Computed values

| Formula | Case | Functional | Remark | Impurity segregation energy at the most favourable site with respect to a substitutional lattice site in bulk NiSi (negative = exothermic) [eV] |
|---|---|---|---|---|
| Ni-site Mo at the (110) twin boundary in NiSi (MnP structure type) | one solute atom per 0.68 nm² | RPBE | not checked against measurements | -0.40 |